We ran DFT (LDA) on Ga₃PAs₂ [#156] and found that its directionally averaged hole effective mass (harmonic mean) is 0.098 m₀. When LaBiAl₂O₆ [#155] (-0.75% biaxial strain in the (0001) plane) is calculated with DFT-PBE, the directionally averaged hole effective mass (harmonic mean) is 1.957 m₀, the strain energy is 1.821 meV atom⁻¹ and the average in-plane stress (tensile positive) is -3.183 GPa. We ran DFT-r2SCAN on CsRbClI [#99] (-3.6% biaxial strain in the (001) plane) (remark: doubtful) and found that its directionally averaged hole effective mass (harmonic mean) is 1.218 m₀. We ran DFT-PBE on Cd3ZnS2Se2 [Pm] and found that its directionally averaged hole effective mass (harmonic mean) is 0.247 m₀.